First-principles data

We ran RPBE//rev-vdW-DF2 on the surface reaction SiCl3OC(CH3)(CHC(CH3)(O))(ads) → SiCl2OC(CH3)(CHC(CH3)(O))(ads) + Cl(ads) on IrSi(011) with Si termination (b < a < c setting) (remark: a lower, chelated state may have been missed) and found that its energy barrier for the surface reaction from the adsorbed initial state is 0.97 eV. When a Hf atom (bonded to 4 N, and to O of the surface) of intact adsorbed Hf(NMe2)4 on O-precovered Ru(0001) (0.25 ML, hcp sites, 2×2) (coverage 0.99 per nm²) is calculated with r2SCAN ΔSCF on r2SCAN+rVV10 geometries (remark: not checked against measurements; less sure for a transition metal in a compound), the core-level Hf 4f7/2 binding-energy shift (relative to Hf bonded to 4 N in gaseous Hf(NMe2)4, after adding the adsorbate-free surface's work function) is 0.32 eV, the initial-state part of the Hf 4f7/2 shift (relative to Hf bonded to 4 N in gaseous Hf(NMe2)4, after adding the adsorbate-free surface's work function) is 2.32 eV and the final-state (screening) part of the Hf 4f7/2 shift (relative to Hf bonded to 4 N in gaseous Hf(NMe2)4, after adding the adsorbate-free surface's work function) is -2.00 eV. We ran HSE06 (partly with r2SCAN force constants) + T-matrix and Boltzmann transport on the C_i defect in zinc-blende boron arsenide (charge +1, 1 unpaired electron, no free-carrier scattering, 1e20 defects/cm³) (remark: the same calculation in r2SCAN missed its lab check on dopants that give free carriers; leaves out scattering by the defect's spin or reorientation; from a small supercell, whose images affect the defect strongly) and found that its average inverse phonon lifetime due to defects at 1.5 THz is 0.74 ns⁻¹, its average inverse phonon lifetime due to defects at 2 THz is 3.0 ns⁻¹, its average inverse phonon lifetime due to defects at 3 THz is 39 ns⁻¹, its average inverse phonon lifetime due to defects at 4 THz is 96 ns⁻¹, its average inverse phonon lifetime due to defects at 6 THz is 48 ns⁻¹ and its average inverse phonon lifetime due to defects at 8 THz is 32 ns⁻¹. When gaseous Zr(OiPr)2 (name: diisopropoxozirconium) is calculated with binary-encounter-Bethe (BEB) theory on Hartree-Fock orbitals with an ωB97M-V threshold (remark: not checked against measurements; Hartree-Fock's electronic state may differ from DFT's; a ground state's spin is unsure; spin-contaminated), the maximum total electron-impact ionization cross section is 24.0 Å² and the energy of the electron-impact ionisation cross-section maximum is 74 eV. When scandium ruthenium silicide (Sc2RuSi2) [#12] (r2SCAN structure, axes b < c < a) is calculated with GGA-PBEsol, the ρλ product (constant mean free path, from the direction-averaged conductivity) is 26.7 ×10⁻¹⁶ Ω m². We ran PBE0-D3(BJ)//ωB97X-D3(BJ) on the appearance of I⁺ from gaseous CBr3I under electron impact (co-products: CBr3 + 2 e⁻) and found that its Eth (thermochemical, 0 K) is 11.92 eV. When gaseous Al(NCO)2⁺ (singlet, cation of: bis(isocyanato)aluminium) is calculated with ωB97X-D3(BJ), the Hirshfeld charge on Al is 1.15 e and the Hirshfeld charge on each isocyanato ligand is -0.07 e. We ran HSE06 on the H_i-F_i complex in alpha-quartz silica [#154] (charge -1, spin 1/2, about C1 symmetry, nucleus: O with 2 Si at 1.60 to 1.62 Å, 2.57 Å from the atom with the most spin, the higher in isotropic coupling's size of 2 such) (remark: this charge is never the stable one) and found that its isotropic ¹⁷O HFCC is -6.08 MHz, its ¹⁷O anisotropic hfi parameter (A∥ − a)/2 is -2.51 MHz, its oxygen-17 quadrupole coupling constant (QCC) is -5.25 MHz, its asymmetry of the EFG tensor is 0.11, its site spin magnetisation (Voronoi-cell integration) is 0.013 electrons and its PAW-sphere s spin population of the atom is 0.001 electrons. We ran transition-state theory on r2SCAN+rVV10 on the reaction Si-C + H2O → Si-OH + H-C of one molecule with one Si-C bond in non-crystalline silicon oxycarbide containing 9 atom % C but no H (simulation cell Si42C10O64) (at one 1.89 Å bond picked as typical, with the attacked Si bonded to 3 O and 1 C, and the leaving C to 4 Si at angles of 107°, 114° and 117° to the bond) (remark: not checked against measurements; the glass is a bond-switching model; no tunnelling or back reaction) and found that its lg A at 900 °C (prefactor A in s⁻¹, incl. ZPVE contribution) is 12.8. We ran scalar-relativistic MP2 on a free pair of neutral strontium and niobium atoms (lowest electronic state found, relative to the separate atoms) (remark: not checked against measurements) and found that its interaction energy at a separation of 1.5 Å is 24.20 eV, its interaction energy at a separation of 1.6 Å is 15.55 eV, its interaction energy at a separation of 1.8 Å is 6.200 eV and its interaction energy at a separation of 2 Å is 2.501 eV. We ran ωB97M(2)//PBE0-D3(BJ) on the gas-phase reaction W(CO)5(NCMe) → W(CO)4(NCMe) + CO (NCMe: acetonitrile) (remark: this method missed its lab check) and found that its bond strength as the dissociation enthalpy at T = 298 K is 181.0 kJ mol⁻¹. When B_Ga at the (111) extrinsic stacking fault in GaAs (gallium arsenide) [#216] (charge 0, relative to its site in the bulk) is calculated with r2SCAN (VASP) (remark: not checked against measurements), the relative energy of the site in a cubic-stacked layer 1.2 Å from the fault centre towards the anion-terminated face is 0.000 eV, the E_site at d = 2.0 Å from the fault center (cation-face side, hexagonal layer) is 0.046 eV, the segregation energy E_seg (negative if favourable) in locally hexagonal stacking, 4.5 Å from the fault centre on the anion-face side is 0.049 eV, the site energy at 5.3 Å from the fault center toward the cation face (cubic stacking) is -0.007 eV and the site energy at 8.6 Å from the fault center toward the cation face (cubic stacking) is -0.003 eV. When one CO molecule in porous OSG (SiCOH) network of composition Si27C18O45H54 with three Si atoms for every two methyl groups (at one cell's bottleneck, centred 3.03 Å from the nearest atom of the undisturbed glass, closest contact O to H 2.97 Å) is calculated with r2SCAN+rVV10 (remark: not checked against measurements; the glass is a bond-switching model; the gas only turns or shifts at the saddle; the top is approximate, as no saddle converged), the permeation barrier (highest point on the lowest-barrier path through the glass, relative to the free gas) is -0.12 eV, the migration energy Em (deepest site to the peak of the lowest-barrier path across the glass) is 0.08 eV and the permeation-barrier zero-point correction ΔE_ZPE is 0.01 eV. We ran LDA on r2SCAN+rVV10 geometries on a wurtzite GaN(0001) film sandwiched between Ta-terminated TaN(111) electrodes under short-circuit conditions (8 cation planes thick, rock-salt TaN strained to fit the film, single domain) (remark: not checked against measurements; an interface reacted; a band edge is near the Fermi level in r2SCAN+rVV10, so carriers may spill into the film) and found that its electric field across the film thickness (negative when opposing the polarisation) is -2.7 MV/cm. When the reaction Rh(cod)(Cp)* → Rh(cod)* + (Cp)* on Rh(111) precovered with 3.8 NH per nm² (1.57 nm² cell, cod: 1,5-cyclooctadiene) is calculated with harmonic transition-state theory on optB88-vdW//rev-vdW-DF2 (remark: the same calculation in rev-vdW-DF2 missed its lab check on clean surfaces' barriers; any barrier to entering the layer is left out; only an estimate, as no saddle converged; may be too fast, as any rise to the separated fragments isn't counted), the common logarithm of the reaction probability per surface collision from the gas phase at 300 °C, layer blocking not included is -3.3. We ran harmonic transition-state theory on optB88-vdW//rev-vdW-DF2 on the reaction SiCl2OC(CH3)(CHC(CH3)(O))* → SiClOC(CH3)(CHC(CH3)(O))* + Cl* on Ru/Si-terminated CsCl-type RuSi(110) (remark: the same calculation in rev-vdW-DF2 missed its lab check on barriers; the saddle has no imaginary mode on a rigid slab) and found that its log₁₀ of the forward rate constant kf (s⁻¹) at 200 °C is 6.0, its log₁₀ of the forward rate constant kf (s⁻¹) at 300 °C is 7.3, its log₁₀ of the forward rate constant kf (s⁻¹) at 400 °C is 8.1 and its 300 °C reverse rate constant per site at unit coverages, log10(k/s⁻¹) is 11.7.